First-principles data

tetragonal Cs5AuO2Te (P4/mmm) (+1.5% uniaxial strain along [001]) was studied in HSE, where its R(589 nm) equals 10.57 %, its refractive index at a wavelength of 589 nm equals 1.964, its 589 nm extinction coefficient equals 0.000, its refractive index at a wavelength of 193 nm equals 1.485 and its 193 nm extinction coefficient equals 0.572. tetragonal SrPdNiBiSb (P4/nmm) was studied in GGA-PBEsol, where its formation enthalpy equals -0.60 eV/atom. tetragonal Rh2Pd2SbAs (P4mm) was studied in MACE-MPA-0 (machine-learned potential), where its lowest zone-center optical phonon frequency (negative if imaginary) equals 44.40 cm^-1. monoclinic Ca2Bi2O7 (C2/m) was studied in GGA-PBEsol, where its optical transition energy (median) equals 4.433 eV.